Calculations on the Nb$_{\mathrm{Sr}}$ defect (10-fold site) in palmierite-type V$_{2}$Sr$_{3}$O$_{8}$ (substituted fraction x = 1/6) with r2SCAN+rVV10 yield a substitutional energy of 5.85 eV.
With DFT (LDA), we obtain for the Zn$_{\mathrm{Ga}}$ defect in rock-salt GaTe (space group No. 225) (substituted fraction x = 1/27) (remark: doubtful: it includes the strain energy of another functional's geometry) a substitutional energy of -0.15 eV.
With DFT-r2SCAN, we obtain for the La$_{\mathrm{Y}}$ defect in trigonal SnPtY (space group No. 157) (substituted fraction x = 1/9) a substitutional energy of 0.21 eV.
With SevenNet-0 (machine-learned potential), we obtain for Si substituting for P (site 1 of 3) in In3P2As (space group P1) (1 in 12) a substitutional energy of 1.03 eV.